Q: What does HSE06 give for the Mn_Ga–V_Ga complex in hexagonal GaN (charge +2, spin 5/2, about Cs symmetry, nucleus: Ga with 4 N at 1.92 to 2.00 Å, 3.17 Å from the atom with the most spin, mean of 2 alike) (remark: a state with opposed spins is lower; the ground state is unsure; the isotropic part lacks core polarization)?
A: The ⁶⁹Ga principal hyperfine coupling constant (smallest in magnitude) is 13.4 MHz, the intermediate-magnitude principal value of the ⁶⁹Ga hyperfine tensor is 13.7 MHz and the ⁶⁹Ga A-tensor eigenvalue of largest magnitude is 15.8 MHz.